compound  symmetry  system  method  remark  result
the reactant complex of the gas-phase reaction MoH2Cp2 + Si(OH)3(Si(OH)3) → MoH(Si(OH)3)Cp2 + SiH(OH)3  -  singlet; second reactant: a molecular model of an oxygen vacancy, which is an Si-Si bond; surface modeled: silica  PW6B95-D3(BJ)//ωB97X-D3(BJ)  not checked against measurements  relative enthalpy ΔH at 298 K (isolated reactants taken as zero) -50.7 kJ/mol
In-Ga-Zn oxide (amorphous, 1:1:2 metal atomic ratio)  -  Zn atom (bonded to 4 O at 1.87 to 2.07 Å), quenched structure 8, no defects  HSE06 on r²SCAN geometries  such values missed their lab check; a learned potential made the glass  ⁶⁷Zn quadrupolar coupling constant C_Q -26.0 MHz
short-circuited TiN(111)/Pca2_1-ZrO2(001)/TiN(111) heterostructure with each electrode terminated by its Ti plane  -  8 cation planes thick, rock-salt TiN strained to fit the film, abrupt single-domain model, polarization counted from cubic fluorite, with 1/2 O removed and 1/2 F added for each outermost cation at its top interface, polarized toward the top interface, planes counted from the interface that the polarization points away from  r²SCAN+rVV10  not checked against measurements  average atoms-in-molecules (AIM) charge per cation in cation layer 1 2.22 e; average atoms-in-molecules (AIM) charge per cation in cation layer 2 2.67 e; average atoms-in-molecules (AIM) charge per cation in cation layer 3 2.68 e; average atoms-in-molecules (AIM) charge per cation in cation layer 4 2.68 e; average atoms-in-molecules (AIM) charge per cation in cation layer 5 2.68 e; average atoms-in-molecules (AIM) charge per cation in cation layer 6 2.68 e
AlSb (F-43m) with C on 1.56% of the Al sites (2.7×10²⁰ cm⁻³)  -  periodic array of neutral dopants, at the undoped r2SCAN+rVV10 lattice, no spin-orbit coupling  LAK on r²SCAN geometries  not checked against measurements  total moment μ_tot per dopant 0.90 Bohr magnetons; site-projected magnetic moment of C 0.09 Bohr magnetons; magnetic moment on the ligands of C 0.30 Bohr magnetons
AlSb:Mg (F-43m, N_Mg = 5.4×10²⁰ cm⁻³, 3.12% of Al sites)  -  r2SCAN+rVV10-optimized lattice of the undoped material, ordered uncharged dopants  r2SCAN  not checked against measurements  average relative lattice constant change expected on relaxing the supercell 0.125 %; doping-induced linear strain coefficient β (ε = βN) 2.34 Å^3; calculated bandgap variation arising from impurity-induced lattice strain alone 0.005 eV
clean GaP(110) surface  -  reaction H2S(g) → SH* + H* (dissociative adsorption; SH goes to the Ga atom and H to the P atom) at two bonded surface atoms (bare Ga and bare P), 1.25 nm² surface cell  RPBE//r²SCAN+rVV10  r2SCAN+rVV10 missed its lab check on barriers  energy barrier relative to the adsorbed reactants 0.81 eV; saddle-point energy relative to the reactant asymptote 0.49 eV; reverse activation energy 1.10 eV
hydroxylated α-Al2O3(0001), with 15.3 bridging OH per nm²  -  band of the bend of OH bonded to two Al (the lower in wavenumber of 2 such; 2 modes per cell) at the reacting site before the step O-H* + RuCp2 → O-Ru(C5H5)* + CpH, 1.4 nm² cell  rev-vdW-DF2  not checked against measurements; less sure, as it couples to atoms that were held  IR band intensity per simulation cell (electric field along the surface normal) 3.3 km/mol
In-Zn-O in the amorphous phase (In:Zn at. ratio 1:2)  -  O atom (neighbours Zn at 1.93 Å (which has 4 O), Zn at 2.00 Å (3 O), In at 2.15 Å (5 O), Zn at 2.45 Å (6 O); 2.92 Å from the defect) at interstitial H (charge -1; as H on metal; nearest metals Zn at 1.6 Å, Zn at 1.8 Å, Zn at 2.5 Å, In at 2.9 Å and Zn at 3.3 Å)  LAK ΔSCF on r²SCAN geometries  not checked against measurements; a learned potential made the glass; usually not the lowest form at this charge; without the cell's charged background, about 0.2 eV higher per unit of positive charge  O 1s chemical shift in binding energy, referenced to the average of all O sites in the defect-free film -0.26 eV
formation of Ta(NH2)(HI)I4* from Ta(NH3)I5* on the N-terminated (10-11) facet of ε-phase TaN  -  -  harmonic transition-state theory on r²SCAN+rVV10//rev-vdW-DF2  the same calculation in rev-vdW-DF2 missed its lab check on barriers; the path may rise further; only an estimate, as no saddle converged; further bonds break past the saddle  log10 k_fwd (s⁻¹) at 200 °C -0.4; log10 k_fwd (s⁻¹) at 300 °C 2.2; log10 k_fwd (s⁻¹) at 400 °C 4.1
a-InGaZnO4 (low density, 5.24 g/cc)  -  O atom (bonded to 1 In, 1 Ga and 2 Zn; to 2 In, 1 Ga and 1 Zn without the defect; 3.13 Å from the defect) at an O vacancy (charge +2; the missing O was bonded to 1 In, 1 Ga and 1 Zn; nearest metals Zn at 1.8 Å, In at 2.3 Å, Ga at 2.5 Å, Ga at 3.5 Å and In at 4.0 Å)  r2SCAN  not checked against measurements; a learned potential made the glass; includes a lasting rearrangement of the glass; without the cell's charged background, about 0.2 eV higher per unit of positive charge; with the core hole its sign may differ  O 1s binding energy shift without final-state effects, relative to the O average in the defect-free film 0.12 eV; O 1s binding energy shift in the initial-state approximation, relative to the same atom without the defect -0.64 eV
Al impurity replacing Hf at the 180° DW on (010) in the polar o-phase (Pca2_1) of HfO2  -  same tetragonal pattern either side, aligned polar layers, biaxial strain of +1% across the polar axis, charge state -1, defect position (0, 0, 0) relative to the non-polar parent cell, one defect per 53 Å² of wall, wall stepping with oxygen held in its cation tetrahedron  HSE06 on r²SCAN+rVV10 geometries  not checked against measurements; uncorrected for its images' field, which can attract the wall  Ea for the wall step through the defect, easier direction 0.035 eV; Eb (wall step through the defect, harder direction) 0.329 eV; overall activation energy for the domain wall to cross the defect, easier direction 0.864 eV; overall migration barrier of the domain wall past the defect in the harder direction 0.865 eV
Ga-Zn-O in the amorphous phase (Ga:Zn at. ratio 1:5)  -  O atom (bonded to 1 Ga and 2 Zn; 3.69 Å from the defect) at interstitial H (charge +1; as a hydroxyl; nearest metals Zn at 2.4 Å, Zn at 2.5 Å, Zn at 2.6 Å, Zn at 2.6 Å and Ga at 2.8 Å)  LAK on r²SCAN geometries  such values missed their lab check; a learned potential made the glass  oxygen-17 quadrupolar coupling C_Q 4.55 MHz
Ir(100) + 20.4 F/nm² (adsorbed on the bare surface)  -  surface unit cell of 1.18 nm²  r²SCAN+rVV10  a rebuilt layer, which a real surface needn't reach  avg. Bader partial charge prior to modification, surface Ir binding 2 added F -0.06 e; post-modification mean Bader charge of surface Ir bound to 2 added F 0.56 e; mean interatomic distance, prior to modification, along the Ir–Ir back bonds that stay intact, for surface Ir binding 2 added F 2.670 Å; final mean length of surviving Ir–Ir back bonds at surface Ir coordinated by 2 added F 2.688 Å
In-Ga-Zn oxide (amorphous, 5:1:3 metal atomic ratio)  -  O atom (neighbours Zn at 1.90 Å (which has 4 O), Zn at 2.01 Å (4 O), Zn at 2.03 Å (4 O), In at 2.29 Å (5 O); 3.36 Å from the defect) at an O vacancy (charge +2; the missing O was bonded to 2 In and 2 Zn; nearest metals In at 2.1 Å, Zn at 2.4 Å, In at 2.6 Å, Zn at 2.8 Å and Zn at 2.8 Å)  LAK on r²SCAN geometries  such values missed their lab check; a learned potential made the glass; includes a lasting rearrangement of the glass  oxygen-17 quadrupolar coupling C_Q 4.01 MHz; ηQ 0.70
HfN (hafnium(III) nitride)  Fm-3m  (110)[1-10] shear loading, all other σij = 0  r2SCAN  past the first instability in r2SCAN  minimum phonon frequency over q-points commensurate with a small supercell at a shear strain of 10.5% (excluding acoustic modes at Γ, imaginary given as negative) -0.42 THz; minimum phonon frequency over q-points commensurate with a small supercell at a shear strain of 14% (excluding acoustic modes at Γ, imaginary given as negative) -4.74 THz
Co (cobalt metal)  P6_3/mmc  vacancy-trapped phosphorus, ferromagnetic, equilibrium vacancy concentration, PH3 and H2 at 1 bar each, assuming no compound formation  r²SCAN on rescaled RPBE geometries  not checked against measurements; this functional tends to overestimate metals' moments; beyond the dilute limit, so only a formal value  log10 of the phosphorus solubility (atoms per host atom) at 100 °C 9.2; log10 of the phosphorus solubility (atoms per host atom) at 400 °C 5.8; log10 of the phosphorus solubility (atoms per host atom) at 800 °C 4.4